Within r2SCAN+rVV10, IrSr<sub>2</sub>O<sub>5</sub> [Pnma] is found to have a magnetic moment of 0.00 μB/atom.